DFT results

According to HSE06 hybrid DFT, the Sb_{Al} defect in alpha-Al2O3 (R-3c) (charge +1, spin 1/2, about C3 symmetry, nucleus: Al with 6 O at 1.83 to 2.00 Å, 3.47 Å from the atom with the most spin, mean of 3 alike) (remark: this charge is never the stable one; the isotropic part lacks core polarization) has a ²⁷Al Fermi contact coupling A_iso of -2.03 MHz and a b(²⁷Al) = (A∥ − A_iso)/2 of 0.50 MHz.

According to HSE06 hybrid DFT, the V_{Al} defect in AlN (charge -1, spin 1, about Cs symmetry, nucleus: Al with 4 N at 1.87 to 1.89 Å, 1.87 Å from the atom with the most spin, mean of 2 alike) (remark: the isotropic part lacks core polarization) has a ²⁷Al Fermi contact coupling A_iso of -14.3 MHz and a b(²⁷Al) = (A∥ − A_iso)/2 of 0.58 MHz.